First-principles data

revPBE predicts that a two-dimensional crystal of ZrTiSn2S8 (remark: doubtful: it includes the strain energy of another functional's geometry) has a ΔE_mix vs. isostructural 2D ZrSnS4 and 2D TiSnS4 of 3.000 meV atom⁻¹.